| Formula | Case | Theory | Quadrupole coupling eQVzz/h of ¹¹⁵In [MHz] | Net spin on the atom (in its Voronoi cell) [electrons] |
|---|---|---|---|---|
| c-In₂O₃ | point defect Ga_In, charge +1, spin 1/2, on the In site with 6 O at a mean 2.18 Å, about C1 symmetry, nucleus: In with 6 O at 2.11 to 2.26 Å, 4.81 Å from the atom with the most spin | DD-PBE0 on HSE06 geometries | -166 | 0.000 |